PBEsol+DMFT run on monoclinic niobium(IV) telluride (C2/m) finished: highest long-lived on-site d-electron moment in the paramagnetic (PM) phase = 0.133 μB, maximum instantaneous local moment of a d shell = 1.748 μB, effective mass enhancement = 1.099
PBEsol+DMFT run on tetragonal Ru3Al5 (I4mm) finished: highest long-lived on-site d-electron moment in the paramagnetic (PM) phase = 0.108 μB, maximum instantaneous local moment of a d shell = 1.459 μB, effective mass enhancement = 1.119
PBEsol+DMFT run on orthorhombic CuCrO2 (copper(I) chromite) (Cmcm), at 4.5 GPa finished: highest long-lived on-site d-electron moment in the paramagnetic (PM) phase = 2.866 μB, maximum instantaneous local moment of a d shell = 3.024 μB
PBEsol+DMFT run on V2NSb (P63/mmc), on the lattice of V2NAs finished: highest long-lived on-site d-electron moment in the paramagnetic (PM) phase = 0.310 μB, maximum instantaneous local moment of a d shell = 1.809 μB, effective mass enhancement = 1.353
PBEsol+DMFT run on Ti2Mn3Fe (R-3m) finished: highest long-lived on-site d-electron moment in the paramagnetic (PM) phase = 0.521 μB, maximum instantaneous local moment of a d shell = 2.051 μB, effective mass enhancement = 1.549
PBEsol+DMFT run on tetragonal Ag2CdVTe4 (I-42m), -1% uniaxial strain along [001] finished: highest long-lived on-site d-electron moment in the paramagnetic (PM) phase = 1.450 μB, maximum instantaneous local moment of a d shell = 2.250 μB, effective mass enhancement = 2.480
PBEsol+DMFT run on monoclinic SrVP2O8 (C2/m) finished: highest long-lived on-site d-electron moment in the paramagnetic (PM) phase = 1.013 μB, maximum instantaneous local moment of a d shell = 1.533 μB
PBEsol+DMFT run on orthorhombic VW3N4 (Amm2), on the lattice of TaW3N4 finished: highest long-lived on-site d-electron moment in the paramagnetic (PM) phase = 0.285 μB, maximum instantaneous local moment of a d shell = 1.785 μB, effective mass enhancement = 1.154